Simulation summary

theta-alumina, Si-Mg pair (Si_Al–Mg_Al), charge +1, spin 1/2, on the Al site with 4 O at a mean 1.77 Å and the Al site with 6 O at a mean 1.93 Å, about C1 symmetry, nucleus: Al with 4 O at 1.73 to 1.83 Å, 1.83 Å from the atom with the most spin by PBEsol on HSE06 geometries (remark: HSE06, which gave the structure, may spread the hole too far; the isotropic part lacks core polarization) => ²⁷Al isotropic hyperfine coupling constant -14.9 MHz, b(²⁷Al) = (A∥ − A_iso)/2 0.56 MHz
aluminum nitride, Mg-Ga pair (Mg_Al–Ga_Al), charge 0, spin 1/2, about Cs symmetry, nucleus: Al with 4 N at 1.87 to 1.90 Å, 1.9 Å from the atom with the most spin, mean of 2 alike by PBEsol on HSE06 geometries (remark: the isotropic part lacks core polarization) => ²⁷Al isotropic hyperfine coupling constant -15.8 MHz, b(²⁷Al) = (A∥ − A_iso)/2 0.54 MHz